Computed values

With r2SCAN+rVV10, we obtain for the reaction Si-N + HCl → Si-Cl + H-N of one molecule with one Si-N bond in silicon-rich amorphous SiN:H network in which H makes up 13% of the atoms (Si52N56H16 cell) (at one 1.71 Å bond picked as typical, with the attacked Si bonded to 4 N, and the leaving N to 3 Si at angles of 105° and 117° to the bond) (remark: this method missed its lab check on reaction energies; the glass is a bond-switching model; the attacked bond doesn't fully break) an energy of reaction from the separated gas molecule and glass, negative when energetically favored of 0.96 eV.
Calculations on the SiH2I–I bond-breaking step SiH2I2* → SiH2I* + I* on Si-terminated t-MoSi2(112) with 1.8 C6H6 nm⁻² preadsorbed (1.65 nm² cell) with rev-vdW-DF2 (remark: this method missed its lab check on clean surfaces' barriers; an adsorbed state may be short-lived) yield a reverse barrier height, E_b,rev, from products at infinite separation on the surface of 1.49 eV.
With r2SCAN+rVV10, we obtain for the reaction Y-O + NH3 → Y-NH2 + H-O of one molecule with one Y-O bond in amorphous Y2O3 (at one 2.33 Å bond picked for a low product, with the attacked Y bonded to 7 O, and the leaving O to 4 Y at angles of 103°, 132° and 139° to the bond) (remark: barely checked against measurements; a learned potential made the glass; other bonds change too; probably about 0.2 eV too low, to judge by coupled cluster on molecules; the search is unsure in glasses with a metal; includes a lasting rearrangement of the glass) a TS energy (relative to the isolated molecule and bare glass) of 0.45 eV.
With r2SCAN meta-GGA, we obtain for H interstitial in amorphous In-Ga-Mg-O (In:Ga:Mg = 1:1:1) (18 sampled sites that can trap electrons, Fermi level at the conduction band minimum) (remark: a learned potential made the glass; not checked against measurements) a percentage of sites whose stable charge state is +1 of 100 %.